At the HISS level, Re on Hf's site in monoclinic HfO2 [P21/c] (net spin 1 μB at charge +2 and 2 μB at charge +1) (remark: the host also self-traps holes; such values missed their lab check) shows a vertical emission energy if radiative (hole capture at charge +1) of 1.07 eV and a vertical photoionization energy (hole release from charge +2) of 3.20 eV.
According to r2SCAN with HSE06 band edges, In_Sc in cubic Sc₂O₃ [Ia3̄, cubic] (lattice site of multiplicity 8 and Wyckoff letter a, bonded to 6 O, bond lengths averaging 2.12 Å) has a zero phonon line (hole capture at charge -2) of 4.79 eV, a relaxation energy (hole capture at charge -2) of 1.33 eV, a mean phonon energy (hole capture at charge -2) of 50 meV, a lower bound on the Huang Rhys factor (hole capture at charge -2) of 26.6, a classical barrier to nonradiative capture (hole capture at charge -2) of 2.23 eV and an emission width at 300 K (hole capture at charge -2) of 0.70 eV.
According to transition-state theory on r2SCAN on r2SCAN+rVV10 geometries, one H2 molecule in amorphous phase of AlN (remark: not checked against measurements; a learned potential made the glass; for the intact gas, which may also react with the glass; may be too low, as a cell with no path isn't counted; uncertain by an order of magnitude or more; a real film may be far more permeable) has a log10 of the permeability in mol/(m s Pa) (dilute gas, 25 °C, median over 4 cells) of -88.8, a log10 of the permeability in mol/(m s Pa) (dilute gas, 200 °C, median over 4 cells) of -61.1 and a log10 of the permeability in mol/(m s Pa) (dilute gas, 400 °C, median over 4 cells) of -47.1.
At the ωB97M-V//ωB97X-D3(BJ) level, the gas-phase dissociation EtCpH⁺ → C6H7 (SMILES [CH2]C1=CC=CC1) + CH3⁺ (parent molecule: 1-ethylcyclopentadiene) (remark: not checked against measurements) shows a dissociation energy at 0 K of 4.92 eV.
At the scalar-relativistic MP2 level, a pair of neutral C and Fe atoms in vacuum (lowest potential curve found, separated-atom asymptote set to zero) (remark: not checked against measurements) shows an interaction energy (0.8 Å apart) of 47.09 eV.
According to LAK on r2SCAN geometries, an O atom (bonded to 2 In and 1 Ga; 2.73 Å from the defect) at an O vacancy (charge +2; the missing O was bonded to 1 In and 3 Ga; nearest metals In at 2.0 Å, Ga at 2.3 Å, Ga at 2.5 Å, Ga at 2.6 Å and Ga at 2.9 Å) in amorphous In-Ga oxide (In:Ga = 1:1) (remark: such values missed their lab check; a learned potential made the glass; the sign means little, as η is near 1) has a quadrupole coupling C_Q of ¹⁷O of -4.15 MHz.
At the PBEsol level, wurtzite Al₀.₇₅Sc₀.₂₅N:Zr with 6.25% cation-site substitution and 2.08% of cation sites vacant for charge compensation ((0001) film, -1% epitaxial strain, one Al₃₂Sc₁₂Zr₃N₄₈ SQS supercell) (remark: the same calculation in r2SCAN+rVV10 missed its lab check) shows an electromechanical coupling kt² of 20.1 %.
At the PBEsol level, the polar o-phase of Hf₀.₅Zr₀.₅O₂ (space group Pca2_1) doped with Mo at 12.5% of cation sites and charge-balanced by vacancies on 6.25% of cation sites (zero stress, one Zr₁₄Hf₁₂Mo₄O₆₄ special quasirandom structure (SQS)) (remark: not checked against measurements) shows a lattice constant a of 5.397 Å, a lattice constant b of 4.983 Å and a lattice constant c of 5.085 Å.
At the r2SCAN-D4/SMD//B3LYP-D4 level, Ge-Si bond oxidation by H₂O₂ + H₃O⁺ (aqueous, GeH₂(SiH₃)-SiH₃ cluster as a model for SiGe) (3 extra waters included explicitly, relative to the preassociated etchant at 1 M, single-step oxidation path) (remark: this method missed its lab check; the change with temperature is unreliable; ωB97M-V's barriers for Ge and SiGe are far above those from measured etch rates) shows a log10 of the Eyring rate per bond in s⁻¹ (80 °C, 1 mol/L of preassociated etchant) of -0.9.
At the LAK ΔSCF on r2SCAN geometries level, the metal atom (of those within 4 Å) whose 1s level changes most at an O vacancy (charge +2) in amorphous InGaZnO_x (In/Ga/Zn molar ratio 10/1/1) (remark: not checked against measurements; a learned potential made the glass; without the cell's charged background, about 0.2 eV higher per unit of positive charge; some sites aren't minima in HSE06; some sites include a lasting rearrangement of the glass) shows a core-level In 3d binding-energy shift (relative to its element's mean in the defect-free film, mean over 16 sites where that is In) of 0.40 eV, a core-level In 3d binding-energy shift (relative to its element's mean in the defect-free film, lowest of 16 sites where that is In) of -0.09 eV and a core-level In 3d binding-energy shift (relative to its element's mean in the defect-free film, highest of 16 sites where that is In) of 1.01 eV.
At the B2GP-PLYP-D3(BJ)//ωB97X-D3(BJ) level, the gas-phase reaction e + CH₂I₂ → CHI₂ + H⁺ + 2e (remark: this method's mean absolute error is over its lab check's limit) shows a thermochemical threshold energy at 0 K of 17.59 eV.
According to RPBE//rev-vdW-DF2, Al(CH₃)₂Cl₂ adsorbed on the Al-terminated RuAl(100) surface (remark: the same calculation in rev-vdW-DF2 missed its lab check) has a formation energy (against Al(s), CH4(g), HCl(g) and H2(g)) of -1.95 eV.
According to rev-vdW-DF2//r2SCAN+rVV10, the reaction BH3(g) → BH2* + H* (dissociative adsorption; BH2 goes to the Ge rest atom and H to the Ge adatom) at an adatom and the nearest rest atom (bare Ge and bare Ge) on 2×2 adatom structure of clean Ge(111) (1.66 nm² surface cell) (remark: r2SCAN+rVV10 missed its lab check on barriers; other bonds change too) has an activation barrier (from the adsorbed state) of 1.10 eV, a transition-state energy (relative to the separated reactants) of -0.02 eV and a reverse barrier of 0.32 eV.
According to PBE0-D3(BJ)/SMD//B3LYP-D4 with 12 explicit outer waters, the reaction [Zn(H₂O)₆]²⁺ + CH₃O₃S⁻ ⇌ [Zn(CH₃O₃S)(H₂O)₅]⁺ + H₂O in aqueous solution (ligand, in any protonation state: methanesulfonate) (remark: the same calculation in ωB97M-V/SMD missed its lab check; the method's mean absolute error on like measurements is 2.2 log units) has a log10 of the binding constant at 25 °C of 1.1.
According to HSE06, Zn_Al in CuAu-I AlGaAs₂ (ordered alloy) has a distance from the Zn atom to its nearest neighbour, As (charge 0) of 2.43 Å, a displacement of the Zn atom from the lattice site (charge 0) of 0.02 Å, a distance from the Zn atom to its nearest neighbour, As (charge -1) of 2.45 Å and a displacement of the Zn atom from the lattice site (charge -1) of 0.00 Å.
At the ωB97M-V//ωB97X-D3(BJ) level, Pt(CH₃)₂(CO) + Si₂H₆ → Pt(SiH₃)₂(CH₃)₂(CO) (gas phase, oxidative addition) (remark: this method missed its lab check on transition metals' reaction enthalpies; a species has a lower, rearranged form; the bond is only partly broken in the product) shows a reaction enthalpy at 298 K of -116.1 kJ/mol, a Gibbs energy of reaction at 100 °C and 1 bar of -50.9 kJ/mol, a Gibbs energy of reaction at 200 °C and 1 bar of -33.5 kJ/mol, a Gibbs energy of reaction at 300 °C and 1 bar of -16.2 kJ/mol and a Gibbs energy of reaction at 400 °C and 1 bar of 0.9 kJ/mol.